{"formula": "gaseous O2CH⁻", "case": "singlet, anion of: the neutral radical of the formato ligand", "xc": "ωB97X-D3(BJ)", "harmonic vibrational frequency of mode 1 of 6 (ascending order) [cm^-1]": 752, "harmonic vibrational frequency of mode 2 of 6 (ascending order) [cm^-1]": 1064, "harmonic vibrational frequency of mode 3 of 6 (ascending order) [cm^-1]": 1371, "harmonic vibrational frequency of mode 4 of 6 (ascending order) [cm^-1]": 1386, "harmonic vibrational frequency of mode 5 of 6 (ascending order) [cm^-1]": 1687, "harmonic vibrational frequency of mode 6 of 6 (ascending order) [cm^-1]": 2642}
{"formula": "monoclinic (P21/c) HfO2 with In on 12.5% of the cation sites and Nb on 12.5% of the cation sites", "case": "stress-free, one quasi-random Hf24In4Nb4O64 cell", "xc": "GGA-PBEsol", "remark": "not checked against measurements", "one third of the trace of the optical dielectric tensor": 5.20}